DFT results

* LiI (Fm-3m), -2% biaxial strain in the (001) plane: PBEsol static dielectric constant ε0 13.5 [lab value: unstrained LiI (Fm-3m): static permittivity 16.904 (300 K)]
* SnGaFe6 (P4/mmm), pressurized to 10 GPa: PBEsol density of electronic states g(E) within roughly 0.2 eV on either side of the Fermi level 0.552 states/eV per atom, spin polarization P close to the Fermi level -58.89 %, maximum local spin moment 2.277 Bohr magnetons